Simulation summary

formula, system, theory, remark, initial-state O 1s binding-energy shift (relative to its element's mean in the defect-free film) [eV], initial-state O 1s binding-energy shift (relative to the same atom without the defect) [eV]
"amorphous multicomponent oxide with In, Ga and Zn cations in a mole ratio of 1:2:1", "O atom (bonded to 2 In, 1 Ga and 1 Zn; 2.65 Å from the defect) at an O vacancy (charge 0; the missing O was bonded to 1 In and 2 Ga; nearest metals Ga at 1.5 Å, Ga at 1.6 Å, In at 2.3 Å, Zn at 2.9 Å and Zn at 2.9 Å)", r2SCAN meta-GGA, not checked against measurements; a learned potential made the glass; with the core hole its sign may differ, 0.14, 0.23
amorphous InGaZnO4 (cooled at 270 K/ps), "O atom (bonded to 2 In and 1 Ga; 3.74 Å from the defect) at an O vacancy with one H 4.6 Å away (charge +1; as H on metal; the missing O was bonded to 1 In and 3 Zn; the metals nearest to the vacant site are Zn at 1.9 Å, Zn at 2.3 Å, In at 2.6 Å, Zn at 2.9 Å and Ga at 3.2 Å)", r2SCAN meta-GGA, "not checked against measurements; a learned potential made the glass; includes a lasting rearrangement of the glass; without the cell's charged background, about 0.2 eV higher per unit of positive charge; with the core hole its sign may differ", -0.58, -0.44
"amorphous multicomponent oxide with In, Ga and Zn cations in a mole ratio of 10:1:1", "O atom (bonded to 4 In; 2.82 Å from the defect) at interstitial H (charge +1; as a hydroxyl; nearest metals In at 2.5 Å, In at 2.6 Å, In at 2.6 Å, In at 2.7 Å and In at 3.2 Å)", r2SCAN meta-GGA, "not checked against measurements; a learned potential made the glass; without the cell's charged background, about 0.2 eV higher per unit of positive charge; with the core hole its sign may differ", 0.10, 0.09
amorphous In-Ga-O with In:Ga = 1:5, "O atom (bonded to 2 In and 2 Ga; to 1 In and 2 Ga without the defect; 3.22 Å from the defect) at an O vacancy holding one H (charge -1; as H on metal; the missing O was bonded to 1 In and 2 Ga; nearest metals Ga at 1.8 Å, In at 2.1 Å, Ga at 2.1 Å, Ga at 3.4 Å and Ga at 3.6 Å)", r2SCAN meta-GGA, "not checked against measurements; a learned potential made the glass; metals trap two of the electrons, and in HSE06 such forms are almost never as stable as charge +1; without the cell's charged background, about 0.2 eV higher per unit of positive charge; with the core hole its sign may differ", 0.25, 0.57